Computed values

lanthanum iridium germanide (LaIrGe) in P63/mmc, neutral Ir antisite on the Ge site, 24-atom cell, from the pure elements
functional: MACE-MPA-0 (machine-learned potential)
formation energy: 0.66 eV

indium gallium aluminum phosphide (In4GaAl3P8) in Cm, neutral P antisite on the In site (site 2 of 3), 32-atom cell, from the pure elements
functional: r2SCAN
formation energy: 2.55 eV

RhBaO6I in P312, neutral Rh interstitial, 27-atom cell, from the pure elements
functional: r2SCAN
formation energy: 2.97 eV

Hf3RhCo2 intermetallic in P4/mmm, neutral Co antisite on the Hf site (8-fold site), 24-atom cell, from the pure elements
functional: r2SCAN+rVV10
formation energy: 1.76 eV

Ta2V3Co intermetallic in R-3m, neutral N interstitial, 24-atom cell, from the pure elements
functional: MS-B86bl
remark: doubtful: it includes the strain energy of another functional's geometry
formation energy: -0.33 eV

strontium lanthanum aluminum oxide (SrLa2AlO) in P4/mmm, neutral O vacancy, 30-atom cell, from the pure elements
functional: WC
remark: doubtful: it includes the strain energy of another functional's geometry
formation energy: 7.41 eV

RhPd2Cu9 intermetallic in P4/mmm, neutral Cu vacancy (site 3 of 4), 48-atom cell, from the pure elements
functional: PET-OMat-S (machine-learned potential)
formation energy: 1.19 eV

hafnium zirconium niobium sulfide (HfZrNb2S8) in C2/m, neutral Zr antisite on the Nb site, 24-atom cell, from the pure elements
functional: MACE-MPA-0 (machine-learned potential)
remark: doubtful: it includes the strain energy of another functional's geometry
formation energy: -1.76 eV

Nb2RhCo intermetallic in P4/mmm, neutral Nb vacancy, 32-atom cell, from the pure elements
functional: PET-OMat-S (machine-learned potential)
formation energy: 1.73 eV

YAu3Ga2 intermetallic in P-1, neutral Ga interstitial, 24-atom cell, from the pure elements
functional: SOGGA
remark: doubtful: it includes the strain energy of another functional's geometry
formation energy: 0.39 eV

titanium cobalt nickel silicide (TiCoNi2Si2) in P21/m, neutral Ti antisite on the Si site (7-fold site), 24-atom cell, from the pure elements
functional: HSE06
remark: doubtful: it includes the strain energy of another functional's geometry
formation energy: 1.13 eV

cesium arsenide (Cs2As3) in Fmmm, neutral F interstitial, 30-atom cell, Cs-rich
functional: MS1
remark: doubtful: it includes the strain energy of another functional's geometry
formation energy: -3.07 eV

CuSbF6 in R-3, neutral F interstitial, 32-atom cell, from the pure elements
functional: r2SCAN
formation energy: -2.15 eV

Sn2GeSi9 in P1, neutral Sn interstitial, 24-atom cell, from the pure elements
functional: SevenNet-0 (machine-learned potential)
formation energy: 2.73 eV

LaNb2Al4 in I4/mmm, neutral Nb vacancy, 28-atom cell, from the pure elements
functional: r2SCAN
formation energy: 2.40 eV

Rh2Ni5Al7 intermetallic in P2/m, neutral Al vacancy (site 2 of 4), 28-atom cell, from the pure elements
functional: PBEsol
formation energy: 2.77 eV